Simulation summary

## MgIn in P4/mmm, (110) surface
r²SCAN results
surface energy: 0.65 J/m²

## ZrTiCl2 in R3m, (0001) surface
r2SCAN+rVV10 results
surface energy: 0.15 J/m²

## Hf8O15 in P1, (100) facet
r²SCAN results
remark: may be polar
surface energy: 1.23 J/m²

## K5CuO4 in P-1, (10-1) facet
r2SCAN+U results
surface energy: 0.35 J/m²

## Ti2VMo2C4 in P-3m1, (10-12) facet
PBEsol results
surface energy: 2.36 J/m²

## Mg2Al3Si5 in Pm, (201) facet
r²SCAN results
surface energy: 0.71 J/m²

## PbLaY3Ge3O13 in P63, (0001) surface
r²SCAN results
remark: may be polar
surface energy: 1.11 J/m²

## MgMo3Te4I4 in R3m, (11-20) surface
r2SCAN+rVV10 results
surface energy: 0.51 J/m²

## AgCuF5 in C2/c, (20-1) facet
r²SCAN results
surface energy: 0.58 J/m²

## Ta2W3Si10 in C2/m, (20-7) facet
r²SCAN results
surface energy: 2.39 J/m²

## CsTl3Sn4S6 in P21, (100) surface
r2SCAN+rVV10 results
surface energy: 0.28 J/m²

## TaZn3 in Pm-3m, (111) surface
r²SCAN results
surface energy: 2.18 J/m²

## Cs8Ag3 in P-3m1, (10-13) surface
r²SCAN results
remark: perhaps lowered by a distortion
surface energy: 0.09 J/m²

## LiBiSnS4 in P4/nnc, (100) facet
r2SCAN+rVV10 results
surface energy: 0.32 J/m²

## Hf5Si3B in P6_3/mcm, (10-12) facet
r²SCAN results
surface energy: 2.16 J/m²

## AlB2-type TiB2 in P6/mmm, (10-12) surface
r²SCAN results
surface energy: 3.87 J/m²

## Tl3AsSe3 in R3m, (11-23) facet
r2SCAN+rVV10 results
surface energy: 0.30 J/m²

## CoO2 in Pnnm, (210) facet
r²SCAN results
surface energy: 1.53 J/m²

## Li2Zr3N4 in P6_3/mmc, (0001) facet
r²SCAN results
surface energy: 0.49 J/m²

## KGaS2 in C2/c, (110) facet
r2SCAN+rVV10 results
surface energy: 0.51 J/m²

## BeAlCrSe4 in Imma, (110) facet
PBEsol results
remark: may be polar
surface energy: 0.63 J/m²

## Ba3Y4O9 in R-3c, (10-14) facet
r²SCAN results
surface energy: 0.95 J/m²

## Y3ScO6 in R-3, (21-31) facet
r²SCAN results
surface energy: 1.38 J/m²

## InSi8P in R3m, (10-11) facet
r²SCAN results
remark: may be polar
surface energy: 1.33 J/m²

## TlTaS3 in Pnma, (101) facet
r2SCAN+rVV10 results
surface energy: 0.32 J/m²

## ordered Cd0.5Zn0.5I2 in I4_1cd, (110) facet
r²SCAN results
remark: perhaps lowered by a distortion
surface energy: 0.14 J/m²

## SiC in P6_3, (11-20) facet
r²SCAN results
surface energy: 2.64 J/m²
observed: SiC (phase not stated): mean surface energy 2.8 J/m² (ceramic)

## NbP2 in Cmc21, (021) surface
r²SCAN results
surface energy: 1.24 J/m²

## SiP4Se2 in P-1, (001) facet
r2SCAN+rVV10 results
surface energy: 0.13 J/m²

## HfNb12O29 in I-4m2, (001) facet
r²SCAN results
surface energy: 0.94 J/m²

## NOF3 in Cc, (110) surface
r2SCAN+rVV10 results
surface energy: 0.09 J/m²

## Mg2Ni3O8 in C2/m, (31-1) surface, no spin
r2SCAN+U results
remark: may be polar
surface energy: 1.56 J/m²